## Chevrel-phase YbMo6S8
r²SCAN results
volumetric mass density: 6.06 g cm⁻³
energy above the convex hull of competing phases: -27 meV per atom
cohesive energy (E_coh): 5.00 eV/atom
Fermi-level density of states: 0.79 per eV per atom

## CsIr3O6 (space group P6_3/mcm, hexagonal), spin-restricted
r²SCAN results
volumetric mass density: 7.47 g cm⁻³
cohesive energy (E_coh): 4.86 eV/atom
Fermi-level density of states: 0.85 per eV per atom

## Hf3Bi2N2 (space group P6_3/mmc, hexagonal)
r²SCAN results
volumetric mass density: 12.38 g cm⁻³
energy above the convex hull of competing phases: 94 meV per atom
cohesive energy (E_coh): 5.82 eV/atom
Fermi-level density of states: 0.31 per eV per atom

## Ac3GeSe2 (space group Immm, orthorhombic)
r²SCAN results
volumetric mass density: 7.64 g cm⁻³
energy above the convex hull of competing phases: -15 meV per atom
cohesive energy (E_coh): 5.10 eV/atom
Fermi-level density of states: 0.31 per eV per atom

## MgW2N4 (space group R-3m)
r²SCAN+rVV10 results
volumetric mass density: 10.13 g cm⁻³
cohesive energy (E_coh): 5.92 eV/atom
Fermi-level density of states: 0.234 per eV per atom

## Mn2Fe3AlB4 (space group Pmmm, orthorhombic)
r²SCAN results
volumetric mass density: 6.41 g cm⁻³
energy above the convex hull of competing phases: 58 meV per atom
cohesive energy (E_coh): 5.19 eV/atom
Fermi-level density of states: 0.33 per eV per atom

## LaReO4(CO3) (space group Pca2_1, orthorhombic)
r²SCAN+rVV10 results
volumetric mass density: 4.73 g cm⁻³
energy above the convex hull of competing phases: -55 meV per atom
cohesive energy (E_coh): 6.30 eV/atom

## Rb2LaPd5As2 (space group I4/mmm, tetragonal)
r²SCAN results
volumetric mass density: 6.93 g cm⁻³
energy above the convex hull of competing phases: 161 meV per atom
cohesive energy (E_coh): 3.69 eV/atom
Fermi-level density of states: 0.46 per eV per atom

## NaLiMgGeSe4 (space group I-4, tetragonal)
r²SCAN+rVV10 results
volumetric mass density: 3.69 g cm⁻³
energy above the convex hull of competing phases: 5 meV per atom
cohesive energy (E_coh): 3.47 eV/atom

## Pb2BiVO6 (space group Cmc2_1, orthorhombic)
r²SCAN results
volumetric mass density: 7.77 g cm⁻³
energy above the convex hull of competing phases: 7 meV per atom
cohesive energy (E_coh): 4.76 eV/atom

## Pb2ZnSF4 (space group Pm, monoclinic)
r²SCAN results
volumetric mass density: 7.47 g cm⁻³
energy above the convex hull of competing phases: 82 meV per atom
cohesive energy (E_coh): 3.78 eV/atom

## Sc16Pt7Ge8 (space group P1, triclinic)
r²SCAN results
volumetric mass density: 7.34 g cm⁻³
energy above the convex hull of competing phases: 36 meV per atom
cohesive energy (E_coh): 5.45 eV/atom
Fermi-level density of states: 0.29 per eV per atom

## Ru3B (space group P-3m1)
r²SCAN results
volumetric mass density: 11.01 g cm⁻³
energy above the convex hull of competing phases: 67 meV per atom
cohesive energy (E_coh): 6.38 eV/atom
Fermi-level density of states: 0.60 per eV per atom

## LiScHf2S6 (space group P-31m, trigonal)
r²SCAN results
volumetric mass density: 4.61 g cm⁻³
energy above the convex hull of competing phases: 21 meV per atom
cohesive energy (E_coh): 5.48 eV/atom

## Ag2BeSnS4 (space group I-4)
r²SCAN results
volumetric mass density: 4.61 g cm⁻³
energy above the convex hull of competing phases: 2 meV per atom
cohesive energy (E_coh): 3.61 eV/atom

## Na2Zr8N9 (space group R-3m)
r²SCAN+rVV10 results
volumetric mass density: 5.98 g cm⁻³
energy above the convex hull of competing phases: 28 meV per atom
cohesive energy (E_coh): 6.69 eV/atom
Fermi-level density of states: 0.24 per eV per atom

## CuIrTe4 (space group P21/c)
r²SCAN+rVV10 results
volumetric mass density: 9.10 g cm⁻³
energy above the convex hull of competing phases: 7 meV per atom
cohesive energy (E_coh): 3.83 eV/atom
Fermi-level density of states: 0.12 per eV per atom

## Ru4Zn2Si3 (space group P4/mmm, tetragonal)
r²SCAN results
volumetric mass density: 8.96 g cm⁻³
energy above the convex hull of competing phases: 24 meV per atom
cohesive energy (E_coh): 5.17 eV/atom
Fermi-level density of states: 0.37 per eV per atom

## K3Rh9In3Sn8 (space group R-3m)
r²SCAN+rVV10 results
volumetric mass density: 7.24 g cm⁻³
energy above the convex hull of competing phases: 63 meV per atom
cohesive energy (E_coh): 4.36 eV/atom
Fermi-level density of states: 0.70 per eV per atom

## divanadium pentoxide (space group Pnma, orthorhombic)
r²SCAN results
volumetric mass density: 3.35 g cm⁻³
energy above the convex hull of competing phases: 24 meV per atom
cohesive energy (E_coh): 5.82 eV/atom
experiment: V2O5 (Pmmn): cohesive energy = 5.68 eV per atom (atomization enthalpy at 298 K, from measured heats, thermochemical cycle); V2O5 (orthorhombic, Pmmn): density = 3.36 g/cm³

## PdSnF8 (space group P-1, triclinic)
r²SCAN+rVV10 results
volumetric mass density: 4.89 g cm⁻³
energy above the convex hull of competing phases: 30 meV per atom
cohesive energy (E_coh): 3.50 eV/atom

## lead pyroarsenate (space group C2, monoclinic)
r²SCAN results
volumetric mass density: 6.18 g cm⁻³
energy above the convex hull of competing phases: 41 meV per atom
cohesive energy (E_coh): 4.23 eV/atom
experiment: Pb2As2O7 (phase not stated): density = 6.85 g/cm³ (288 K)

## MgGa2GeN4 (space group Pmn2_1, orthorhombic)
r²SCAN results
volumetric mass density: 5.26 g cm⁻³
energy above the convex hull of competing phases: 4 meV per atom
cohesive energy (E_coh): 4.49 eV/atom

## YCo2Ga (space group Fm-3m, cubic)
r²SCAN results
volumetric mass density: 7.43 g cm⁻³
cohesive energy (E_coh): 4.23 eV/atom
Fermi-level density of states: 0.592 per eV per atom

## K2Ba3HgAs2S2 (space group P-3m1, trigonal)
r²SCAN results
volumetric mass density: 4.44 g cm⁻³
cohesive energy (E_coh): 3.29 eV/atom

## Hf6Ge7Se7 (space group C2/m)
r²SCAN+rVV10 results
volumetric mass density: 9.37 g cm⁻³
energy above the convex hull of competing phases: 65 meV per atom
cohesive energy (E_coh): 5.35 eV/atom
Fermi-level density of states: 0.12 per eV per atom

## double perovskite strontium magnesium tungstate (space group I4/m, tetragonal)
r²SCAN results
volumetric mass density: 6.45 g cm⁻³
energy above the convex hull of competing phases: -56 meV per atom
cohesive energy (E_coh): 6.04 eV/atom

## In2TeS2 (space group R-3m, rhombohedral)
r²SCAN results
volumetric mass density: 5.36 g cm⁻³
energy above the convex hull of competing phases: 116 meV per atom
cohesive energy (E_coh): 3.14 eV/atom
Fermi-level density of states: 0.19 per eV per atom

## La3Fe2Sb6 (space group P2_1/m, monoclinic)
r²SCAN results
volumetric mass density: 6.92 g cm⁻³
energy above the convex hull of competing phases: 50 meV per atom
cohesive energy (E_coh): 4.11 eV/atom
Fermi-level density of states: 0.34 per eV per atom

## Ba2Y2Sc6In2Al2O3 (space group I4/mmm, tetragonal)
r²SCAN results
volumetric mass density: 4.60 g cm⁻³
energy above the convex hull of competing phases: 89 meV per atom
cohesive energy (E_coh): 4.73 eV/atom
Fermi-level density of states: 0.28 per eV per atom

## NiRh3O8 (space group Pmmm, orthorhombic)
r²SCAN results
volumetric mass density: 6.83 g cm⁻³
cohesive energy (E_coh): 4.54 eV/atom
Fermi-level density of states: 0.32 per eV per atom

## Mg2NiPt9 (space group P4/mmm, tetragonal)
r²SCAN results
volumetric mass density: 17.35 g cm⁻³
energy above the convex hull of competing phases: 6 meV per atom
cohesive energy (E_coh): 5.38 eV/atom
Fermi-level density of states: 0.92 per eV per atom